Computed values

| Crystal | Symmetry | Case | Method | Remark | Result |
|---|---|---|---|---|---|
| SiC | P63mc | interstitial H at the C core of the basal 90° Shockley partial, 4H polytype, Burgers vector 1/3⟨1-100⟩, line along ⟨11-20⟩, glide plane (0001), core structure: glide set, with the double-period reconstruction, one defect per 12.3 Å of line | HSE06 on r2SCAN geometries | the same calculation in r2SCAN missed its lab check in Si | defect–dislocation binding energy at midgap E_F, q = 0 at the core and q = +1 in the bulk, positive for attraction 1.77 eV; E_b to the dislocation (q = +1, E_b > 0 attractive) 1.31 eV; E_b to the dislocation (q = -1, E_b > 0 attractive) 1.69 eV |
| IrAl | Pm-3m | Ru on Al's site | RPBE + defect scattering theory | not checked against measurements; may not be converged with the cell's size; spin-orbit coupling would change it | residual resistivity per atomic percent in the dilute limit 35.9 μΩ cm per at.% |